Computed values

Compound & Space group & System & Method & Result \\
\hline
monoclinic AsGa$_{3}$Se$_{3}$ & No. 8 & - & r²SCAN+rVV10 and r²SCAN & elastic modulus c$_{46}$ 5.5 GPa \\
monoclinic B$_{2}$K$_{2}$S$_{7}$ & No. 15 & - & r²SCAN & vibrational free energy at 50 K 56 meV/atom; vibrational free energy at 100 K 52 meV/atom; vibrational free energy at 200 K 38 meV/atom; vibrational free energy at 298 K 15 meV/atom; vibrational free energy at 600 K -94 meV/atom; vibrational free energy at 1000 K -294 meV/atom \\
rhombohedral S$_{3}$SbTl$_{3}$ & No. 160 & - & r²SCAN+rVV10 and r²SCAN & frequency of the most intense Raman mode 322 1/cm; percent of the area under the Raman spectrum due to the strongest band 37; absolute Raman scattering efficiency of the strongest line 5500 ×10⁻⁹ per cm per sr; combined scattering efficiency of all Raman-active modes 15000 ×10⁻⁹ per cm per sr; directionally averaged high-frequency permittivity 9.09 \\
double perovskite La$_{2}$MgO$_{6}$Pt & - & at T = 600 K & r²SCAN & cubic-to-harmonic force ratio in percent at classical thermal displacements 22; four-phonon percentage of the total scattering rate of heat-carrying phonons 10; tunnelling contribution as a percentage of thermal conductivity 20 \\